We ran DFT-r2SCAN on ZrSnO4 [Cmmm] and found that its electron effective mass is 0.40 m_0. When ZnMgO2 [R3m] (-2.25% biaxial strain in the (10-10) plane) is calculated with AM05, the lowest optical phonon frequency at Γ (imaginary shown as negative) is 104.8 cm^-1. When Ga2Al2As3Bi [Pm] (-1% uniaxial strain along [100]) is calculated with HSEsol (remark: doubtful: the step to a band edge, which was taken from another method's bands, may not hold here), the theoretical E_gap is 0.00 eV. We ran MACE-MPA-0 (machine-learned potential) on Li7TaO6 [R3] (-1% uniaxial strain along [0001]) and found that its volume per atom is 9.5 Å³/atom. Experiment gives unstrained TiO2 (anatase, I41/amd) an electron mass of 1 m_e (approximate). We ran DFT-PBEsol on baddeleyite-type titanium dioxide [P2_1/c] (-1.5% biaxial strain in the (010) plane) and found that its electron effective mass is 1.42 m_0. We ran optB88-vdW on AlGaCo2 [P4/mmm] (+0.8% biaxial strain in the (100) plane) and found that its volume per atom is 11.9 Å³/atom. When Ga2PAs [R3m] is calculated with PET-OMat-S (machine-learned potential), the lowest optical phonon frequency at Γ (imaginary shown as negative) is 49.23 cm^-1. When epsilon-FeSi-type nickel monosilicide (-1.5% uniaxial strain along [110]) is calculated with SevenNet-0 (machine-learned potential), the E_strained − E_unstrained is 0.669 meV/atom and the uniaxial stress (+ tensile, − compressive) is -1.210 GPa. When NiRuSi2 [P2_1] (-1% uniaxial strain along [010]) is calculated with MACE-MPA-0 (machine-learned potential), the E_strained − E_unstrained is 0.818 meV/atom and the uniaxial stress (+ tensile, − compressive) is -2.167 GPa. We ran DFT-PBE on hexagonal boron nitride (+0.75% shear strain between [11-20] and [1-100]) (remark: doubtful) and found that its hole conductivity effective mass (directional harmonic mean) is 0.954 m_0. We ran DFT-PBE on SnCd2GeO6 [R3] (+1.6% biaxial strain in the (0001) plane) and found that its theoretical lowest direct bandgap is 1.028 eV. When ZnPbTe2 [R3m] is calculated with DFT-PBE, the electron effective mass is 0.42 m_0. When VMoS4 [P-6m2] is calculated with rev-vdW-DF2, the lattice parameter a is 3.164 angstrom, the lattice parameter c is 12.08 angstrom, the calculated density is 4.362 g/cm^3 and the mean nearest-neighbor separation is 2.380 angstrom. When Ge8S2Se5Te [Pm] (-1% uniaxial strain along [100]) is calculated with rev-vdW-DF2, the hole conductivity effective mass (directional harmonic mean) is 0.443 m_0, the E_strained − E_unstrained is 0.174 meV/atom and the uniaxial stress (+ tensile, − compressive) is -0.189 GPa. We ran DFT (LDA) on a two-dimensional (2D) nanosheet of MoSeTe (remark: doubtful) and found that its conduction band minimum below the vacuum level is 4.36 eV. We ran vdW-DF-C09 on MgGeN2 [R-3m] (-1% biaxial strain in the (0001) plane) and found that its lowest optical phonon frequency at Γ (imaginary shown as negative) is 224.0 cm^-1. Measurements on Sn (I41/amd) find a bulk modulus of 58.2 GPa (cast). We ran DFT-PBEsol on hexagonal diamond Sn [P63/mmc] and found that its bulk modulus is 43 GPa. We ran DFT-PBE on GeZrO4 [Cmmm] and found that its formation energy from the elements is -2.44 eV/atom. Experimentally, Se (P3121) has a bulk modulus of 8.3 GPa (298 K). We ran PBE+D3(BJ) on selenium [Pmma] (remark: doubtful: it relaxed to a cell whose proportions differ from the given one's by over 8%) and found that its bulk modulus is 60 GPa. We ran PBE+U on Ir2Mn2O7 [Fd-3m] and found that its formation energy from the elements is -1.53 eV/atom. We ran rev-vdW-DF2 on Al2B3N4P [Cm] (at 6 GPa) and found that its lattice parameter a is 21.55 angstrom, its lattice constant b is 2.865 angstrom, its lattice parameter c is 3.335 angstrom, its calculated density is 2.797 g/cm^3, its mean nearest-neighbor separation is 1.537 angstrom and its shortest B–neighbor distance in the first coordination shell is 1.391 angstrom. When a two-dimensional (2D) nanosheet of V2Hf2S3Se5 is calculated with DFT (LDA) (remark: doubtful: it includes the strain energy of another functional's geometry), the formation energy from the elements is -1.10 eV/atom. When AlInAs2 [P4/mmm] is calculated with r2SCAN+rVV10, the near-Fermi-level density of states (DOS, window half-width ≈ 0.2 eV) is 0.487 states/eV per atom and the ⟨vF⟩ is 6.446 10⁵ m/s. When C3Si2 [R3m] (-2% biaxial strain in the (11-20) plane) is calculated with GFN1-xTB (tight binding), the volume per atom is 10.0 Å³/atom.